Simulation summary

revTPSS predicts that tetragonal Zr2HfSe6 (space group I4/mmm) (at a pressure of 6 GPa) has a computed band gap E_g of 0.00 eV. HSE06@PBE gives a freestanding sheet of BiSb3Te6 (+3% equibiaxial in-plane strain) (remark: doubtful: the k-points may have missed a band edge, or a crossing of bands) a computed band gap E_g of 0.86 eV. PBE predicts that tetragonal NbZrO4 (space group P4/mmm) has an average DOS within approximately ±0.2 eV of the Fermi level of 0.755 states/eV per atom. optB88-vdW predicts that trigonal W2Re2S7Se (space group P3m1) has a computed band gap E_g of 0.00 eV.